According to r²SCAN+rVV10, Tl8TeCl6 (R-3) has a mean atoms-in-molecules (AIM) charge on Tl of 0.64 e, a mean atoms-in-molecules (AIM) charge on Te of -0.81 e and a mean atoms-in-molecules (AIM) charge on Cl of -0.72 e.
According to r²SCAN+U, EuAmZrVO6 (Cm) has a mean atoms-in-molecules (AIM) charge on Eu of 1.77 e, a mean atoms-in-molecules (AIM) charge on Am of 1.89 e, a mean atoms-in-molecules (AIM) charge on Zr of 2.59 e, a mean atoms-in-molecules (AIM) charge on V of 1.98 e and a mean atoms-in-molecules (AIM) charge on O of -1.37 e.